Calculated properties

formula, system, functional, remark, stable charge across the gap of Si [e]
interstitial O near the interface of SiO2 on Si(001) under 1.5% biaxial compression, "8.1 Å into the Si from interface 1, bonded to 2 Si at charge 0", HISS, one site in one model; shallow levels aren't counted, 0.00
Si dangling bond (backed by two N and one O) with added H near the interface of Si4O5N2 on Si(001), 1.9 Å into the amorphous Si4O5N2 from interface 1, HISS, one site in one model; shallow levels aren't counted; a lower structure may be missing, 0.00
Si dangling bond (backed by two Si and one O) with added Br near the interface of HfO2/SiO2 on Si(001), "0.6 Å into the Si from interface 1, the upper (001) face of Si against SiO2", HISS, one site in one model; shallow levels aren't counted; a lower structure may be missing, 0.00
fluorine–oxygen-vacancy complex in the vicinity of the Si(001)–HfO2 interface, "0.3 Å into the amorphous HfO2 from interface 1, the upper (001) face of Si against HfO2", TASK, one site in one model; shallow levels aren't counted, 1